Calculated properties

Q: What does HISS + transition-state theory with r2SCAN prefactors give for an H interstitial in amorphous In-Ga-Sn-Zn-O with atomic ratio In:Ga:Sn:Zn = 2:1:1:2 (averaged over samples) (remark: a learned potential made the glass; the activation energy is too high, to judge by measurements on In-Ga-Zn oxides)?
A: The activation energy of the defect's diffusivity at charge +1, 100 to 400 °C is 1.41 eV.